Calculated properties

PBE+D3(BJ) run on WMo3SeTe7 in Pm finished: volume = 23.7 Å³/atom